- cadmium tin oxide (CdSn7O8) in P4mm, Sb_{Sn} (site 1 of 7), 1 of 14 replaced: PET-OMat-S (machine-learned potential) (remark: doubtful: it includes the strain energy of another functional's geometry) substitution energy 0.94 eV
- W2TiSi2C5 in P3m1, Al_{Si} (site 2 of 2), 1 of 8 replaced: DFT-r2SCAN substitution energy -0.38 eV